Simulation summary

| compound | symmetry | case | method | remark | hole mass (harmonic mean over directions) [m_e] |
|---|---|---|---|---|---|
| In3Al2PSb4 | C2 | +1.5% biaxial strain in the (001) plane | WC | doubtful: the gap is so narrow that the bands may be inverted | 0.056 |